We ran r2SCAN on Hf$_4$CN$_2$ [#119] and found that its unit-cell parameter a is 4.537 angstrom and its lattice constant c is 9.157 angstrom.

We ran HSE06 on neutral antisite sodium on the tin sublattice in SnCdNa$_2$O$_4$ [#10] (32-atom supercell) and found that its calculated largest energy gap near the Fermi level is 2.101 eV, its calculated E$_{LUMO}$ − E$_{HOMO}$ is 0.000 eV, its M$_{tot}$ per cell is 3 μB and its largest local spin magnetic moment μ$_{spin}$ is 0.610 μB.

We ran HSE06 on ZnCdMgSe$_2$S [#5] and found that its calculated electronic band gap is 2.6 eV.

We ran r2SCAN on In$_2$Au$_4$Sb (10$\bar{1}$1) [#166] (12.5 Å slab) and found that its electronic density of states near the Fermi level (within about 0.2 eV) is 0.378 states/eV per atom.

When GaInAu$_3$Sb (001) [#11] (8.1 Å slab) is calculated with LDA, the calculated electronic band gap is 0.0 eV.

When indium replacing aluminum in AlW$_3$ [#223] (on 1 of 8 sublattice sites) is calculated with BEEF-vdW (remark: doubtful: it includes the strain energy of another functional's geometry), the substitution energy is 2.1 eV.

When IrCs$_3$H$_6$ [#225] is calculated with PBEsol, the E$_f$ is -0.4 eV/atom.

When Mn$_2$Mg$_2$Te$_3$Se [#42] is calculated with WC (remark: not the ground state), the net magnetic moment μ is 1.2 Bohr magnetons per atom.